We ran r2SCAN+rVV10 on P213 cobalt monosilicide (100) with a P-6m2 tungsten mononitride (10-10) overlayer and found that its interfacial work of separation is 1.51 J m-2, its minimum interfacial distance is 1.86 Å and its ΔΦ (WN relative to CoSi) is 0.40 eV.

When the Ba0.5Sr0.5ZrO3/Ba0.5Ca0.5HfO3 heterojunction, strained to Ba0.5Sr0.5ZrO3 (001) is calculated with a dielectric-dependent hybrid + spin-orbit coupling (remark: this method failed a lab check: barrier for electrons), the conduction band lineup (Ba0.5Ca0.5HfO3 measured from Ba0.5Sr0.5ZrO3) is 0.487 eV.

We ran DFT-r2SCAN on amorphous Hf0.5Mg0.5O0.91N0.39/4H-SiC (remark: a learned potential made the glass) and found that its volumetric mass density of the gate dielectric is 6.970 g cm⁻³ and its ion-clamped dielectric constant of the insulator is 4.348.

We ran r2SCAN+rVV10 on P-4m2 Si3Ge(110) [diamond structure (100)] with an I-42m copper cadmium germanium selenide (001) overlayer and found that its minimum interfacial distance is 2.29 Å and its interface dipole potential is -0.17 eV.

When Pm-3m RbMnF3(110) on Pnma CaZrO3(001) is calculated with r2SCAN+rVV10, the interfacial work of separation is 1.92 J m-2, the minimum interfacial distance is 2.04 Å and the interface dipole potential is 0.53 eV.

When amorphous Si0.9Ca0.1O1.9/4H-SiC is calculated with r2SCAN with hybrid band edges (remark: a learned potential made the glass), the valence band lineup (4H-SiC measured from Si0.9Ca0.1O1.9) is 2.684 eV.

When Ir(111) on ZnF2(110) (rutile structure) is calculated with r2SCAN+rVV10 (remark: this method failed a lab check: a work of adhesion's change between two substrates), the interfacial work of separation is 0.72 J m-2, the min(W_sep, 2γ_metal) is 0.72 J m-2 and the θc is 139 degrees.

We ran r2SCAN+rVV10 with HSE06 band edges on Pmn21 AgCd2GaS4(010) on Pmn21 Ag3PSe4(010) and found that its valence band lineup (AgCd2GaS4 measured from Ag3PSe4) is -0.51 eV and its conduction band lineup (AgCd2GaS4 measured from Ag3PSe4) is 0.39 eV.